zinc blende gallium(III) phosphide (No. 216), Sb_{Ga} defect, charge -1, spin 1/2, about C3v symmetry, nucleus: Sb with 3 P at 2.59 Å, part of the defect and with the most spin by PBEsol on HSE06 geometries (remark: the isotropic part lacks core polarization; in a test radical the isotropic part was over 25% off the all-electron value) => isotropic ¹²¹Sb hyperfine coupling constant 2013 MHz, anisotropic HFCC A_dip(¹²¹Sb) (with A∥ = A_iso + 2A_dip) 200 MHz